Crystal; Space group; Functional; Formation enthalpy [eV atom⁻¹]; experiment
Al2Ge; Pmma, no. 51; DFT (r2SCAN); 0.08; -
NiSe5Zr; P2_1/m, no. 11; HSE06+D3; -0.83; -
Al4B2Mo3; C2, no. 5; DFT (r2SCAN); -0.25; -
cobalt(III) oxyfluoride (CoOF); Pmn2_1, no. 31; DFT (r2SCAN); -1.67; -
ZrNbMoN5; P21/c; DFT (r2SCAN); -0.99; -
La3Ni; Cmcm, no. 63; DFT (r2SCAN); -0.13; La3Ni (Pnma): formation enthalpy = -52.1 kJ/mol
Cs2MgNbTe4; I-42m, no. 121; DFT (r2SCAN); -0.91; -
Ru3Si; P4/mmm; DFT (r2SCAN); -0.25; -
F8H2Mo; C2, no. 5; r²SCAN+rVV10; -2.28; -
C2Ca2GaN5; P2_1, no. 4; DFT (r2SCAN); -0.84; -
CoCuF3; P-1, no. 2; r²SCAN+U; -1.93; -
B4Cr5; Cmcm, no. 63; DFT (r2SCAN); -0.24; -